First-principles data

ωB97X-D3(BJ) gives gaseous SnMe2(CF3)⁻ (singlet, anion of: dimethyl(trifluoromethyl)tin) a shortest Sn-C distance (center to ligand) of 2.215 Å, a longest Sn-C distance (center to ligand) of 2.294 Å, a smallest C-Sn-C angle of 91 degrees and a largest C-Sn-C angle of 94 degrees.

ωB97X-D3(BJ) predicts that gaseous SnMe3(OAc)⁻ (doublet, rearranged, anion of: (acetato)trimethyltin) (remark: the ion is at best metastable) has a shortest Sn-C distance of 2.163 Å and a shortest Sn-O distance of 2.368 Å.

PBE0-D3(BJ) gives gaseous SnMe3(OtBu) a shortest Sn-C distance (centre to ligand) of 2.132 Å, a longest Sn-C distance (centre to ligand) of 2.143 Å, a Sn-O distance (centre to ligand) of 1.983 Å, an intrinsic atomic orbital charge on the central Sn of 1.36 e and a Bader charge on the central Sn of 1.81 e.

ωB97X-D3(BJ) predicts that gaseous SnCp(OH)⁺ (doublet, cation of: (cyclopentadienyl)(hydroxo)tin) has a shortest Sn-C distance (center to ligand) of 2.801 Å, a longest Sn-C distance (center to ligand) of 3.052 Å, a Sn-O distance of 1.938 Å and a Cp-Sn-O angle of 98 degrees.

ωB97X-D3(BJ) gives gaseous SnMe3(NEt2)⁻ (doublet, anion of: (diethylamido)trimethyltin) (remark: the ion is at best metastable) a shortest Sn-C distance (center to ligand) of 2.186 Å, a longest Sn-C distance (center to ligand) of 2.285 Å, a Sn-N distance of 2.266 Å, a smallest C-Sn-C angle of 94 degrees, a largest C-Sn-C angle of 99 degrees and a smallest C-Sn-N angle of 92 degrees.

ωB97X-D3(BJ) predicts that gaseous SnMe3(OCH2CF3)⁺ (doublet, cation of: trimethyl(2,2,2-trifluoroethoxo)tin) has a shortest Sn-C distance (center to ligand) of 2.097 Å, a longest Sn-C distance (center to ligand) of 2.518 Å, a Sn-O distance of 1.957 Å, a smallest C-Sn-C angle of 94 degrees, a largest C-Sn-C angle of 134 degrees and a smallest C-Sn-O angle of 86 degrees.

ωB97X-D3(BJ) gives gaseous SnMe3(NHMe)⁻ (doublet, anion of: trimethyl(methylamido)tin) (remark: the ion is at best metastable) a shortest Sn-C distance (center to ligand) of 2.184 Å, a longest Sn-C distance (center to ligand) of 2.280 Å, a Sn-N distance of 2.223 Å, a smallest C-Sn-C angle of 95 degrees, a largest C-Sn-C angle of 102 degrees and a smallest C-Sn-N angle of 92 degrees.

PBE0-D3(BJ) predicts that gaseous SnMe3(CH2SiMe3) has a shortest Sn-C distance (centre to ligand) of 2.151 Å, a longest Sn-C distance (centre to ligand) of 2.155 Å, an intrinsic atomic orbital charge on the central Sn of 1.18 e and a Bader charge on the central Sn of 1.61 e.

ωB97X-D3(BJ) predicts that gaseous SnMe3(NHtBu)⁻ (doublet, anion of: (tert-butylamido)trimethyltin) (remark: the ion is at best metastable) has a shortest Sn-C distance (center to ligand) of 2.184 Å, a longest Sn-C distance (center to ligand) of 2.293 Å, a Sn-N distance of 2.249 Å, a smallest C-Sn-C angle of 94 degrees, a largest C-Sn-C angle of 102 degrees and a smallest C-Sn-N angle of 89 degrees.